Computed values

Within PBEsol on HSE06 geometries, Au on Al's site in wurtzite AlN (P63mc) (charge 0, spin 1, about C1 symmetry, nucleus: Au with 4 N at 2.11 to 2.18 Å, part of the defect and with the most spin) (remark: transition-metal guests' couplings missed their lab check; the orbital term is left out, and may be large) is found to have an isotropic ¹⁹⁷Au hyperfine coupling a of -41.7 MHz and an axial ¹⁹⁷Au hyperfine coupling b (A∥ = a + 2b) of -5.80 MHz.
Au on Si's site next to interstitial Cr in diamond cubic Si (Fd-3m) (charge 0, spin 3/2, about C3v symmetry, nucleus: Au with 4 Si at 2.32 to 2.50 Å and 1 Cr at 2.61 Å, part of the defect, 2.61 Å from the atom with the most spin) was studied in HSE06 (remark: transition-metal guests' couplings missed their lab check; may be spin-contaminated; sensitive to the k-mesh; the orbital term is left out, and may be large), where its isotropic ¹⁹⁷Au hyperfine coupling a equals 20.7 MHz and its axial ¹⁹⁷Au hyperfine coupling b (A∥ = a + 2b) equals 3.72 MHz.